| Compound | Symmetry | Case | Theory | Result |
|---|---|---|---|---|
| WMoSe4 | Pmmn | - | PBE+D3(BJ) | E_form -0.62 eV per atom |
| (0001) beta-Ge3N4 surface | P6_3/m | 7.7 Å slab | HSE06 | theoretical band gap 1.98 eV |